First-principles data

amorphous SiO2 with 4.1 OH per nm², reaction OctSH → C8H17S* + H* (by S-H scission, opening one of the surface's Si-O bonds; OctSH = 1-octanethiol), 2.90 nm² cell, gas at 10 Pa by transition-state theory on r²SCAN+rVV10 (remark: this method missed its lab check on sticking probabilities; a lower path may exist; one patch of a glass that a learned potential made; the slab has a lower form; with estimated vibrations) → activation energy of the reaction from the adsorbed state, from the local Arrhenius slope at 250 °C 1.72 eV, log10(ν / s⁻¹) of the reaction out of the adsorbed state at 250 °C 12.0, decadic logarithm of the rate coefficient in s⁻¹ for reaction out of the adsorbed state at 250 °C -4.6, log k$_b$ (base 10, backward reaction, s⁻¹) at 250 °C 2.4, log10 of the forward rate per site in s⁻¹ at 250 °C, ignoring the reverse reaction -9.9